cubic MgO₆Sr₂W, ε_biax = +2.4% in the (001) plane by PBEsol → E_strained − E_unstrained 11.14 meV/atom, direction-averaged in-plane stress σ_ip (positive for tension) 6.152 GPa
BiMg₃Sb (No. 156), ε_biax = +1.6% in the (0001) plane by PBEsol → E_strained − E_unstrained 3.784 meV/atom, direction-averaged in-plane stress σ_ip (positive for tension) 1.359 GPa
ordered Sn₀.₅Ge₀.₅Sb₂Te₄ (No. 12), +2% equibiaxial strain in (100), other strain components zero by rev-vdW-DF2 → E_strained − E_unstrained 7.145 meV/atom, direction-averaged in-plane stress σ_ip (positive for tension) 1.732 GPa
ScAlIn2N4 (P2/m), +1% biaxial strain in the (001) plane by PET-OMAD-S (machine-learned potential) → E_strained − E_unstrained 2.824 meV/atom, direction-averaged in-plane stress σ_ip (positive for tension) 4.042 GPa
epsilon-NTa (No. 189), +3% equibiaxial strain in (0001), other strain components zero by PBEsol → E_strained − E_unstrained 45.75 meV/atom, direction-averaged in-plane stress σ_ip (positive for tension) 20.59 GPa
PdSeS (P21/c), +1.5% shear strain between [010] and [100] by PBEsol → E_strained − E_unstrained 0.069 meV/atom, τ_shear 0.074 GPa
In2GaSb3 (Imm2), +2.4% uniaxial strain along [100] by PET-OMat-S (machine-learned potential) → E_strained − E_unstrained 3.050 meV/atom, uniaxial stress (tension positive) 1.205 GPa
hcp Ag (No. 194), ε_biax = +1.5% in the (0001) plane by PBEsol (remark: doubtful) → E_strained − E_unstrained 4.173 meV/atom
Cu₂F₅Li (No. 63), uniaxial [001] strain of +2.4% by MACE-MPA-0 (machine-learned potential) → E_strained − E_unstrained 1.669 meV/atom, uniaxial stress (tension positive) 1.718 GPa
In5PAs2Sb2 (Cm), -3.6% biaxial strain in the (010) plane, other dimensions held by PBEsol (remark: doubtful) → E_strained − E_unstrained 31.96 meV/atom
Ti₇V (No. 187), +2% equibiaxial strain in (0001), other strain components zero by GFN1-xTB (tight binding) → E_strained − E_unstrained 18.71 meV/atom, direction-averaged in-plane stress σ_ip (positive for tension) 6.295 GPa
GeMgO₄Zn (No. 74), uniaxial [100] strain of +2% by PBEsol → E_strained − E_unstrained 2.820 meV/atom, uniaxial stress (tension positive) 4.337 GPa
ordered AgTa₀.₅Nb₀.₅O₃ (No. 146), ε_biax = +3.6% in the (0001) plane by PBEsol → E_strained − E_unstrained 20.30 meV/atom, direction-averaged in-plane stress σ_ip (positive for tension) 7.396 GPa
ordered W₀.₂₅Mo₀.₇₅SSe (No. 156), uniaxial [11-20] strain of +1.5% by PBE+D3(BJ) → E_strained − E_unstrained 2.456 meV/atom, uniaxial stress (tension positive) 2.872 GPa
ordered Hf₀.₂₅Zr₀.₂₅Ti₀.₅W₂ (No. 156), ε_biax = -2.4% in the (0001) plane by PET-MAD-S 1.6 (machine-learned potential) → E_strained − E_unstrained 23.24 meV/atom, direction-averaged in-plane stress σ_ip (positive for tension) -9.165 GPa
ordered Mg₀.₅Zn₀.₅SiN₂ (No. 4), uniaxially strained by -4.5% along [001], zero transverse strain by PBE → E_strained − E_unstrained 23.26 meV/atom, uniaxial stress (tension positive) -15.79 GPa
Zr4Al3C6 (P63/mmc), -1.5% uniaxial strain along [0001] by MACE-MPA-0 (machine-learned potential) → E_strained − E_unstrained 2.809 meV/atom, uniaxial stress (tension positive) -4.802 GPa
Sr2Nb2O7 (Cmc21), -1.5% biaxial strain in the (100) plane, other dimensions held by PET-OMAD-S (machine-learned potential) → E_strained − E_unstrained 3.892 meV/atom, direction-averaged in-plane stress σ_ip (positive for tension) -3.141 GPa
As₅GaIn₅P (No. 156), +1.5% equibiaxial strain in (0001), other strain components zero by PET-OMat-S+D3(BJ) (machine-learned potential) → E_strained − E_unstrained 5.012 meV/atom, direction-averaged in-plane stress σ_ip (positive for tension) 1.905 GPa
Cd6S2SeTe3 (Cm), +1% biaxial strain in the (001) plane by Stillinger-Weber (force field) → E_strained − E_unstrained 1.619 meV/atom, direction-averaged in-plane stress σ_ip (positive for tension) 0.868 GPa
ordered Ge₁.₅Si₁.₅N₄ (No. 44), +2.25% equibiaxial strain in (100), other strain components zero by MACE-MPA-0 (machine-learned potential) → E_strained − E_unstrained 17.97 meV/atom, direction-averaged in-plane stress σ_ip (positive for tension) 12.94 GPa
AsGa₃P₂ (No. 156), uniaxial [0001] strain of +1.5% by GFN1-xTB (tight binding) → E_strained − E_unstrained 1.758 meV/atom, uniaxial stress (tension positive) 1.643 GPa
zinc-blende AlAs (F-43m), +2% biaxial strain in the (111) plane, other dimensions held by PET-MAD-S 1.6 (machine-learned potential) → E_strained − E_unstrained 9.577 meV/atom, direction-averaged in-plane stress σ_ip (positive for tension) 3.187 GPa
CuSbSr (No. 194), uniaxial [0001] strain of -1% by revPBE → E_strained − E_unstrained 0.475 meV/atom, uniaxial stress (tension positive) -0.568 GPa